Simulation summary

KSnO(AsO4) in Pna21
functional: DFT-r2SCAN
mean atoms-in-molecules (AIM) basin volume for K: 20.6 Å3
mean atoms-in-molecules (AIM) basin volume for Sn: 9.9 Å3
mean atoms-in-molecules (AIM) basin volume for As: 7.7 Å3
mean atoms-in-molecules (AIM) basin volume for O: 16.4 Å3

hexagonal BaRh$_6$As$_4$ in P$\bar{6}$m2, hexagonal
functional: DFT-r2SCAN
real part of the relative permittivity at 633 nm: 6.8
absorptive part ε$_2$ of the complex permittivity for 633 nm light: 22